{"formula": "monoclinic TiS3 (001)/rhombohedral Al2O3 (01-12) stack, fit 2", "xc": "r2SCAN+rVV10 with HSE06 band edges", "valence offset (film less substrate) [eV]": 1.72, "conduction offset (film less substrate) [eV]": -5.39}
{"formula": "Fm-3m PbS(110) on I-42d CuGaSe2(101)", "xc": "r2SCAN+rVV10 with HSE06 band edges", "valence offset (film less substrate) [eV]": -0.0681, "conduction offset (film less substrate) [eV]": -0.989}
{"formula": "cubic ZrOS (100)/cubic AlAs (100) stack, fit 2", "xc": "r2SCAN+rVV10 with HSE06 band edges", "valence offset (film less substrate) [eV]": -1.72, "conduction offset (film less substrate) [eV]": -0.218}
{"formula": "Pmc21 AlInN2(100) [wurtzite (11-20)] on P-4m2 Si3Ge(110) [diamond structure (100)]", "xc": "r2SCAN+rVV10 with HSE06 band edges", "valence offset (film less substrate) [eV]": -1.32, "conduction offset (film less substrate) [eV]": 0.366}
{"formula": "Pnma CaZrO3(100) on Pm-3m BaSnO3(110), fit 3", "xc": "r2SCAN+rVV10 with HSE06 band edges", "valence offset (film less substrate) [eV]": -0.0511, "conduction offset (film less substrate) [eV]": 3.00}
{"formula": "tetragonal MgF2 (101)/orthorhombic Mg2PN3 (100) stack", "xc": "r2SCAN+rVV10 with HSE06 band edges", "valence offset (film less substrate) [eV]": -4.54, "conduction offset (film less substrate) [eV]": -0.0580}
{"formula": "tetragonal Cu2ZnSnS4 (001)/orthorhombic La3TaO7 (100) stack", "xc": "r2SCAN+rVV10 with HSE06 band edges", "valence offset (film less substrate) [eV]": 1.89, "conduction offset (film less substrate) [eV]": -1.71}
{"formula": "P63mc GaN(11-20) on I41/amd TiO2(101), fit 2", "xc": "r2SCAN+rVV10 with HSE06 band edges", "valence offset (film less substrate) [eV]": 2.08, "conduction offset (film less substrate) [eV]": 1.68, "experimental value": "the interface of GaN with TiO2: valence band offset 0.09 eV (GaN's edge is the higher, oxidised Ti film, XPS), conduction band offset 0.34 eV (GaN's edge is the higher, oxidised Ti film, XPS)"}